DFT results

Within PBE0-D3(BJ), the gas-phase reaction CoCp(CO)(NCMe) → CoCp(NCMe) + CO (NCMe: acetonitrile) (remark: this method missed its lab check; a ground state's spin is unsure) is found to have a bond dissociation enthalpy at 298 K of 110.6 kJ/mol and an entropy of reaction at 298 K and 1 bar of 164 J/(mol K). Within B2GP-PLYP-D3(BJ)//ωB97X-D3(BJ), the gas-phase dissociative electron attachment e⁻ + SO2Cl2 → SO2Cl⁻ + Cl (remark: not checked against measurements) is found to have a 0 K thermochemical limit for the reaction of -1.70 eV. aminated monoclinic HfO2(001), with 3.8 bridging NH2 and 3.8 bridging OH per nm², after replacing 2.8 NH2 per nm² by F (1.05 nm² cell) was studied in HSE06//r2SCAN+rVV10 (remark: the starting surface has a lower form), where its E_VBM − E_vac for the upper half of the slab equals -7.72 eV and its E_LUMO − E_vac for the upper half of the slab equals -2.33 eV. the reaction of adsorbed CpTiCl3 with adsorbed AlCl₂ to give adsorbed CpTiCl2 and AlCl₃ on Al₃Ti(110) with Al termination was studied in r2SCAN+rVV10//rev-vdW-DF2 (remark: this method puts whole depositions too far uphill; may include the slab's own magnetism), where its reaction energy E_rxn, non-interacting separate adsorbates equals -1.11 eV. Within r2SCAN+rVV10, a pseudomorphic Hf overlayer on TiN(111) with a complete O layer occupying the next N lattice sites (1 monolayer) (remark: an idealized termination) is found to have a work function of 4.26 eV, a shortest interfacial bond length to substrate O of 2.00 Å, an atoms-in-molecules (AIM) charge per atom of the first layer of 0.48 e, a layer-resolved Hirshfeld spin moment per atom of the top layer, absolute value of 0.91 μ_B and a d-band center of the top layer relative to the Fermi level of 1.60 eV. splitting of chemisorbed SiF₂CH₃ into adsorbed SiFCH₃ and a fluorine adatom on Si-terminated WSi₂(112) with the tetragonal structure was studied in r2SCAN+rVV10//rev-vdW-DF2 (remark: the same calculation in rev-vdW-DF2 missed its lab check; no saddle, as the path falls straight to the products), where its energy of the highest point on the proposed path relative to the adsorbed reactant equals 0.29 eV. Within transition-state theory on ωB97M-V//r2SCAN+rVV10, the reaction butanal → butanal* (bound by its C and its O) on hydroxylated monoclinic ZrO₂ (1̄11) surface with a bridging OH density of 4.5 nm⁻² (1.33 nm² cell, gas at 10 Pa) (remark: r2SCAN+rVV10 missed its lab check on sticking probabilities; includes a rearrangement of the surface; with estimated vibrations) is found to have a log k (base 10, k in s⁻¹) for the surface reaction from the adsorbed state at 250 °C of 10.3. Within r2SCAN+rVV10, HCl adsorbed on Ru(0001), with a full layer of H in fcc hollows (coverage 0.99 per nm², intact) is found to have a sum of the net atomic Bader charges over the adsorbate of -0.03 e and an adsorption-induced work function change of 0.42 eV. Within transition-state theory on optB88-vdW//r2SCAN+rVV10, the reaction triazole → C2H2N3* + H* (by C-H scission; triazole = 1,2,4-triazole) on clean copper (111) surface (0.88 nm² cell, gas at 10 Pa) (remark: r2SCAN+rVV10 missed its lab check on sticking probabilities; assumes that the H is carried off; with estimated vibrations) is found to have a log10(r_net / s⁻¹) per site at 150 °C, competing reactions neglected of -4.8, a log10(r_net / s⁻¹) per site at 250 °C, competing reactions neglected of -3.8, a log10(r_net / s⁻¹) per site at 350 °C, competing reactions neglected of -3.1 and a log10(r_net / s⁻¹) per site at 450 °C, competing reactions neglected of -2.6. Within transition-state theory on optB88-vdW//r2SCAN+rVV10, the reaction O-H* + GaCl3 → O-GaCl2* + HCl at a full inhibitor layer of (dimethylamino)trimethylsilane (bound by SiMe3(NMe2) + H* → SiC3H9* + C2H7N; 2.7 per nm²) on amorphous Al2O3 with 7.2 OH per nm² (1.11 nm² cell, gas at 10 Pa) (remark: not checked against measurements; one patch of a glass that a learned potential made; the slab has a lower form; with estimated vibrations) is found to have an Arrhenius activation energy E_a with the adsorbed state as initial state, T = 250 °C of 1.19 eV, a log k (base 10, k in s⁻¹) for the surface reaction from the adsorbed state at 250 °C of 1.6, a log10 of the backward rate constant (s⁻¹) at 250 °C of 10.0 and a log10 of the reaction probability per impingement at T = 250 °C of -3.9. Within HSE06 (relaxed in HSE06), a single F-for-O substitution in a low-density model of amorphous InGaZnO₄ at 5.24 g/cm³ (at an O site originally bonded to Ga at 1.81 Å, Ga at 1.85 Å, Zn at 2.01 Å, Fermi level at the conduction band minimum, against ½F2 and ½O2) (remark: a learned potential made the glass; not checked against measurements; one site in one model; may include the glass's own relaxation; the ion has left its site, so it's more like an interstitial near a neutral vacancy) is found to have an energy of formation for charge state -1 of 0.86 eV. Within binary-encounter-Bethe (BEB) theory on Hartree-Fock orbitals with an ωB97M-V threshold, gaseous SnCp2 (name: bis(cyclopentadienyl)tin) (remark: not checked against measurements) is found to have a maximum total EI cross section of 26.4 Å² and an electron energy at the ionization cross section maximum of 68 eV. gaseous SiH(OH)3 was studied in ωB97X-D3(BJ), where its μ_tot equals 1.63 D. the bond scission of adsorbed CH₃CH₂CH₂ that gives CH₃CHCH₂* and H* on iridium (111) was studied in harmonic transition-state theory on optB88-vdW//rev-vdW-DF2 (remark: the same calculation in rev-vdW-DF2 missed its lab check on barriers), where its base-10 logarithm of the forward reaction rate constant in s⁻¹ at 200 °C equals 8.8, its base-10 logarithm of the forward reaction rate constant in s⁻¹ at 300 °C equals 9.5, its base-10 logarithm of the forward reaction rate constant in s⁻¹ at 400 °C equals 10.0 and its base-10 logarithm of the per-site reverse rate constant in s⁻¹ at 300 °C and unit coverages equals 6.4. Within RPBE, ruthenium incorporated on the aluminum sublattice (Ru_Al) in zirconium trialuminide (Al₃Zr) (I4/mmm) (the 4e Al site, D023 structure) (remark: not checked against measurements) is found to have a formation energy relative to the most stable Ru site in the extreme Al-rich limit, where a native defect has zero formation energy of 1.79 eV, a formation energy relative to the most stable Ru site in the extreme Zr-rich limit, where a native defect has zero formation energy of 0.37 eV and a defect formation energy relative to the lowest-energy Ru site, with chemical potentials halfway between their extremes of 0.37 eV. Within PBEsol on HSE06 geometries, N on O's site next to a vacancy of O in HfSiO4 (I41/amd) (charge +2, spin 1/2, about Cs symmetry, nucleus: O with 1 Si at 1.63 Å and 2 Hf at 2.09 to 2.35 Å, 2.91 Å from the atom with the most spin, mean of 2 alike) is found to have a ¹⁷O hyperfine coupling (A_xx + A_yy + A_zz)/3 of -4.41 MHz, an anisotropic ¹⁷O hyperfine coupling constant b (A∥ = a + 2b) of -3.38 MHz, a ¹⁷O C_Q of -2.52 MHz and a site spin magnetisation (Voronoi-cell integration) of 0.020 electrons.